Simulation summary

SrIrPdGa2 [P4/nmm], (100) surface, 6.5 Å film
functional: PBEsol
remark: doubtful
density of electronic states g(E) within roughly 0.2 eV on either side of the Fermi level: 0.616 states/eV per atom

Ir<sub>3</sub>CuZn<sub>4</sub> [I4/mmm], (100) face, 4.2 Å thick film
functional: SG4
density of electronic states g(E) within roughly 0.2 eV on either side of the Fermi level: 0.841 states/eV per atom

BaZnAl<sub>3</sub>, (100)-oriented film, slab thickness of about 13 Å
functional: vdW-DF3-opt1
remark: doubtful
density of electronic states g(E) within roughly 0.2 eV on either side of the Fermi level: 0.467 states/eV per atom

IrRhAl2 [Fm-3m], (110) surface, 10.5 Å film
functional: PBEsol
density of electronic states g(E) within roughly 0.2 eV on either side of the Fermi level: 0.401 states/eV per atom

TaRu<sub>2</sub>Ge [I4/mmm], (100) face, 4.1 Å thick film
functional: HSE06
density of electronic states g(E) within roughly 0.2 eV on either side of the Fermi level: 0.654 states/eV per atom

Pt<sub>2</sub>Cu, (0001)-oriented film, slab thickness of about 13 Å
functional: r2SCAN
density of electronic states g(E) within roughly 0.2 eV on either side of the Fermi level: 0.892 states/eV per atom

NiSbAs [Pmn2<sub>1</sub>], (010) face, 9.8 Å thick film
functional: LDA
density of electronic states g(E) within roughly 0.2 eV on either side of the Fermi level: 0.319 states/eV per atom

SrMgGa<sub>4</sub> [P-6m2], (11-20) face, 4.4 Å thick film
functional: r2SCAN
remark: doubtful
density of electronic states g(E) within roughly 0.2 eV on either side of the Fermi level: 0.555 states/eV per atom

Sr3Zn2Sn4 [C2/m], (010) surface, 9.3 Å film
functional: r2SCAN
density of electronic states g(E) within roughly 0.2 eV on either side of the Fermi level: 0.406 states/eV per atom

VRuRhZn [F-43m], (110) face, 6.3 Å thick film
functional: r2SCAN+SOC
density of electronic states g(E) within roughly 0.2 eV on either side of the Fermi level: 0.848 states/eV per atom

Sr2Ag [C2/m], (001) surface, 15.0 Å film
functional: BEEF-vdW
density of electronic states g(E) within roughly 0.2 eV on either side of the Fermi level: 0.827 states/eV per atom

Ir<sub>8</sub>Co [I4/mmm]
functional: PBEsol
density of electronic states g(E) within roughly 0.2 eV on either side of the Fermi level: 0.999 states/eV per atom
G<sub>H</sub>: 229.5 GPa
Young's modulus (Voigt–Reuss–Hill average): 571.9 GPa
C<sub>11</sub>: 705.8 GPa
C<sub>12</sub>: 167.5 GPa
C<sub>13</sub>: 253.0 GPa

Co<sub>5</sub>NiGa<sub>6</sub>, (010)-oriented film, thickness ≈ 12 Å, indexed as {110} in the underlying cubic cell, Rh substituted for the outermost Co
functional: mBEEF
density of electronic states g(E) within roughly 0.2 eV on either side of the Fermi level: 0.397 states/eV per atom

Y3Pt2PdIn2Sn [Amm2], (010) surface, 19.9 Å film
functional: optB88-vdW
remark: doubtful
density of electronic states g(E) within roughly 0.2 eV on either side of the Fermi level: 0.559 states/eV per atom

Au<sub>2</sub>GaSb [I-42d], (110) face, 11.2 Å thick film
functional: rMS-RPBEl
density of electronic states g(E) within roughly 0.2 eV on either side of the Fermi level: 0.393 states/eV per atom

half-Heusler MgPdSb, (110) face, 15.5 Å thick film
functional: PBEsol
remark: doubtful
density of electronic states g(E) within roughly 0.2 eV on either side of the Fermi level: 0.427 states/eV per atom